Formula	Symmetry	Method	Remark	Result
Hf₄N₆NbW	Amm2	PBEsol+DMFT	-	calculated energy band gap 0.00 eV
GaIn₂STe₂	P4mm	TM	doubtful: it includes the strain energy of another functional's geometry	ΔEf -0.13 eV/atom
AsNi₅V	P4/mmm	hybrid DFT (HSE06)	doubtful	ΔEf -0.22 eV/atom
Cs2PbCl4	C2/m	WC	-	bulk elastic modulus 19 GPa
GaAlSbAs	Pmm2	DFT (r2SCAN)	-	calculated minimum direct band gap 0.661 eV
B₂CoO₆Sr₂	C2/m	TPSS	doubtful: it includes the strain energy of another functional's geometry	ΔEf -2.44 eV/atom
Al₆Pb₅	R3̄c	vdW-DF-cx	-	calculated energy band gap 0.00 eV
AlPt₅	Cmmm	r2SCAN+SOC	doubtful: the average over energy may be far from the value at the Fermi level itself, and can even change the other way	average DOS within approximately ±0.2 eV of the Fermi level 0.765 states/eV per atom